Task: estimate the r2SCAN+U shifted to the HSE06 gap result for monoclinic Zn<sub>3</sub>Mn<sub>2</sub>Si<sub>4</sub>O<sub>14</sub> in C2/c, #15.
Answer: refractive index at 589 nm nearly normal to the bc plane 1.80, b-axis refractive index at 589 nm 1.81 and principal index of refraction at λ = 589 nm with vibration direction 7° from c 1.85